Calculated properties

MnPt2 [#141]; r2SCAN; formation energy from the elements: -0.60 eV/atom
BiIr2O7 [#25]; r²SCAN+rVV10; formation energy from the elements: -0.68 eV/atom
LaCu3O2(CO3) [#2]; r²SCAN+rVV10; mean atomic volume: 12.4 Å³ per atom
Li6Ni2CuN3 [#148]; r2SCAN; max. atomic moment: 0.65 Bohr magnetons; magnetisation μ_0M: 0.00 T; abs((N_↑ − N_↓)/(N_↑ + N_↓)) at E_F: 0.00 %; energy of the lowest non-ferromagnetic order relative to the ferromagnetic state: -12 meV per magnetic atom
CrTiO4 [#65]; r²SCANh; formation energy from the elements: -2.68 eV/atom
CoInIrS4 [#12]; r²SCAN+rVV10; D_calc: 6.22 g cm⁻³; energy above the convex hull of competing phases: 13 meV atom⁻¹; atomisation energy per atom: 4.53 eV/atom
CoNi3Ge2 [#164]; r2SCAN; mean atomic volume: 11.6 Å³ per atom
TlPbOF [#57]; r²SCAN+rVV10; formation energy from the elements: -1.57 eV/atom